DFT results

r2SCAN+rVV10 gives single In atom on suspended monolayer h-BN with a six-atom nanopore (one ring missing) (remark: not checked against measurements; the atom falls into the opening, which then holds it; leaving the opening costs more) a through-sheet diffusion barrier from where the atom lands of 0.00 eV. RPBE on r2SCAN+rVV10 geometries gives one Cr atom on suspended graphene with a H-saturated double vacancy, each of its 4 edge atoms bearing one H (remark: not checked against measurements; assumes that the spin changes freely) a through-sheet diffusion barrier from where the atom lands of 0.43 eV. RPBE on r2SCAN+rVV10 geometries predicts that one Mo atom on suspended single-layer 1T-SnS2 with a closest-spaced pair of V_S, one per face (remark: not checked against measurements) has a through-sheet diffusion barrier from where the atom lands of 1.21 eV. RPBE on rev-vdW-DF2 geometries predicts that lone silver atom on a free-standing one-layer 1H-TaS2 membrane with one missing S atom in the top face (remark: not checked against measurements; from below, a trap on the path costs more to leave) has a top-to-bottom penetration barrier (E_b) from the as-landed adsorbed state of 3.68 eV and a crossing barrier from the lower face to the upper face, with the landed adatom as initial state of 2.83 eV. rev-vdW-DF2 on r2SCAN+rVV10 geometries gives one Ir atom on freestanding single-layer graphene hosting a DV(555-777) defect (remark: not checked against measurements) a through-sheet diffusion barrier from where the atom lands of 1.83 eV. HSE06+rVV10 on r2SCAN+rVV10 geometries predicts that Li on free-standing 1L h-BN with an H-passivated single-ring hexavacancy, one H on each of its 6 edge atoms (remark: not checked against measurements) has a through-sheet diffusion barrier from where the atom lands of 0.59 eV. rev-vdW-DF2 on r2SCAN+rVV10 geometries predicts that isolated Cd atom on a suspended pristine 1H-WS2 monolayer (remark: not checked against measurements) has a through-sheet diffusion barrier from where the atom lands of 8.95 eV. rev-vdW-DF2 on r2SCAN+rVV10 geometries predicts that a lone copper (Cu) atom on free-standing monolayer h-BN with an isolated B vacancy, lattice stretched 2% in both in-plane directions (remark: not checked against measurements; leaving the opening costs more) has a through-sheet diffusion barrier from where the atom lands of 0.65 eV. rev-vdW-DF2 on r2SCAN+rVV10 geometries gives one Au atom on a free-standing octahedral (1T) TiS2 monolayer missing one S atom from its upper face (remark: not checked against measurements) a top-to-bottom penetration barrier (E_b) from the as-landed adsorbed state of 2.57 eV and a crossing barrier from the lower face to the upper face, with the landed adatom as initial state of 0.83 eV. rev-vdW-DF2 on r2SCAN+rVV10 geometries predicts that single Ni atom on freestanding 1H-phase WSe2 monolayer with two Se vacancies on opposite faces at nearest sites (remark: not checked against measurements) has a through-sheet diffusion barrier from where the atom lands of 1.93 eV. RPBE on r2SCAN+rVV10 geometries predicts that one Pt atom on freestanding single-layer graphene hosting a DV(555-777) defect (remark: not checked against measurements) has a through-sheet diffusion barrier from where the atom lands of 3.30 eV. r2SCAN+rVV10 gives a single Cu atom on free-standing graphene with a divacancy co-doped by N and O alternating over its 4 rim sites (remark: not checked against measurements; leaving the opening costs more) a through-sheet diffusion barrier from where the atom lands of 0.04 eV. HSE06+rVV10 on r2SCAN+rVV10 geometries gives GaS monolayer, free-standing, with one top-side S point vacancy and one Hf atom (remark: not checked against measurements; a trap on the path costs more to leave; from below, a trap on the path costs more to leave; assumes that the spin changes freely; leaving the opening costs more) a top-to-bottom penetration barrier (E_b) from the as-landed adsorbed state of 2.25 eV and a crossing barrier from the lower face to the upper face, with the landed adatom as initial state of 0.12 eV. HSE06+rVV10 on r2SCAN+rVV10 geometries gives one Sn atom on free-standing monolayer 1T-ZrS2 with two S vacancies, one in each face and as close as they can be (remark: not checked against measurements; may not be converged; the empty opening is metastable; assumes that the spin changes freely) a through-sheet diffusion barrier from where the atom lands of 0.24 eV. rev-vdW-DF2 on r2SCAN+rVV10 geometries gives single Mo atom on freestanding monolayer 1H-WS2 with an O_S substitutional defect in the upper face (remark: not checked against measurements; from below, a trap on the path costs more to leave; assumes that the spin changes freely) a top-to-bottom penetration barrier (E_b) from the as-landed adsorbed state of 2.87 eV and a crossing barrier from the lower face to the upper face, with the landed adatom as initial state of 2.43 eV. r2SCAN+rVV10 gives one Cl atom on freestanding N-doped porous graphene (one C₆ ring removed, N substituting for the 6 rim atoms) (remark: r2SCAN+rVV10 missed the one such barrier measured) a permeation barrier across the sheet relative to the landing site of 0.61 eV, a relative energy ΔE at the permeation TS (vs. free atom) of 0.03 eV and an energy relative to ½ Cl2 (at the transition state for passing through) of 1.32 eV. HSE06+rVV10 on r2SCAN+rVV10 geometries predicts that isolated Na atom on a suspended pristine 1H-MoS2 monolayer (remark: not checked against measurements) has a through-sheet diffusion barrier from where the atom lands of 7.90 eV. r2SCAN+rVV10 gives one Cr atom on free-standing pristine monolayer 1T-HfSe2 (remark: not checked against measurements; may not be converged) a through-sheet diffusion barrier from where the atom lands of 2.76 eV. r2SCAN+rVV10 predicts that isolated Re atom on a suspended pristine 1H-WSe2 monolayer (remark: not checked against measurements; a trap on the path costs more to leave) has a through-sheet diffusion barrier from where the atom lands of 0.06 eV. r2SCAN+rVV10 gives single Ag atom on suspended monolayer h-BN with a six-atom nanopore (one ring missing) (remark: not checked against measurements; the atom falls into the opening, which then holds it; leaving the opening costs more) a through-sheet diffusion barrier from where the atom lands of 0.00 eV. HSE06+rVV10 on r2SCAN+rVV10 geometries predicts that lone lithium atom on a free-standing one-layer 1H-WS2 membrane with one missing S atom in the top face (remark: not checked against measurements; the path crosses beside the opening) has a top-to-bottom penetration barrier (E_b) from the as-landed adsorbed state of 5.34 eV and a crossing barrier from the lower face to the upper face, with the landed adatom as initial state of 5.12 eV. RPBE on r2SCAN+rVV10 geometries predicts that one Pd atom on free-standing pristine monolayer h-BN, at 6% biaxial tension (remark: not checked against measurements) has a through-sheet diffusion barrier from where the atom lands of 4.88 eV. RPBE on r2SCAN+rVV10 geometries predicts that free-standing monolayer h-BN with a four-atom hole (one N and its three neighbours) whose 6 rim atoms each carry one H, plus one adsorbed Ga atom (remark: not checked against measurements) has a through-sheet diffusion barrier from where the atom lands of 1.25 eV. HSE06+rVV10 on r2SCAN+rVV10 geometries predicts that one Al atom on a free-standing octahedral (1T) HfSe2 monolayer missing one Se atom from its upper face (remark: not checked against measurements; assumes that the spin changes freely) has a top-to-bottom penetration barrier (E_b) from the as-landed adsorbed state of 1.72 eV and a crossing barrier from the lower face to the upper face, with the landed adatom as initial state of 1.16 eV.